Calculated properties

AuZn (B2) evaluated at 0.8 on the Zn-richness scale / PBE surface energies in the Wulff construction / share of the leading facets: 70.6 %
L1_2 Ag3Zn at Zn richness 0.8 / VASP (PBEsol) / share of the leading facets: 51.6 % / mean work function: 4.48 eV / spread of the work function: 245 meV / mean surface stress: 1.63 N/m
ZrC (B1) at C richness 1 / our DFT code (PBE, five facets) / share of the leading facets: 99.9 % / mean surface stress: 2.78 N/m
PtAl2 (C1) evaluated at 0.75 on the Al-richness scale / VASP (PBEsol) / share of the leading facets: 69.7 % / mean work function: 4.28 eV / mean surface stress: -0.465 N/m
RhAl (B2) evaluated at 0 on the Al-richness scale / PBE surface energies in the Wulff construction / share of the leading facets: 61.0 %
NiSi2 (C1) evaluated at 0.7 on the Si-richness scale / our DFT code (PBE, five facets) / share of the leading facets: 57.9 % / mean work function: 4.65 eV / spread of the work function: 177 meV